Calculated properties

gas-phase dissociation AlH2(tBu) → AlH2 + tBu by r2SCAN-D4//ωB97X-D3(BJ) (remark: not checked against measurements) => bond dissociation energy (BDE) at 0 K 2.54 eV